[PBEsol on HSE06 geometries] 4H-SiC (space group P63mc, No. 186), Mg atom occupying a Si lattice site next to an O atom occupying a C lattice site, 4H polytype, charge -1, spin 1/2, on the hexagonal site of C and the quasi-cubic site of Si, about Cs symmetry, nucleus: C with 4 Si at 1.88 to 1.90 Å, 3.57 Å from the atom with the most spin: isotropic ¹³C hyperfine coupling a = 19.2 MHz, axial ¹³C hyperfine coupling b (A∥ = a + 2b) = 0.22 MHz, net spin on the atom (in its Voronoi cell) = 0.004 electrons
[DD-PBE0 on HSE06 geometries] diamond (C), substitutional Hg dopant, charge 0, spin 1, about C2v symmetry, nucleus: C with 3 C at 1.49 to 1.50 Å and 1 Hg at 1.96 Å, with the most spin, mean of 2 alike: isotropic ¹³C hyperfine coupling a = 27.2 MHz, axial ¹³C hyperfine coupling b (A∥ = a + 2b) = 25.5 MHz, net spin on the atom (in its Voronoi cell) = 0.413 electrons
[PBEsol on HSE06 geometries] corundum (Al2O3), C atom occupying an Al lattice site next to a C atom occupying an O lattice site, charge 0, spin 1/2, about C1 symmetry, nucleus: C with 1 C at 1.34 Å and 2 O at 1.36 to 1.37 Å, part of the defect, 1.34 Å from the atom with the most spin: isotropic ¹³C hyperfine coupling a = -32.2 MHz, axial ¹³C hyperfine coupling b (A∥ = a + 2b) = -4.24 MHz, net spin on the atom (in its Voronoi cell) = 0.008 electrons